DFT results

Q: What does GGA-PBEsol give for Ti2GeAs3 (space group P-4m2) (remark: without LO-TO splitting)?
A: The highest zone-center phonon frequency is 288 cm-1.

Task: estimate the SevenNet-0 (machine-learned potential) result for Sc5Bi4Te (space group I4/mmm) (remark: without LO-TO splitting).
Answer: highest zone-center phonon frequency 179 cm-1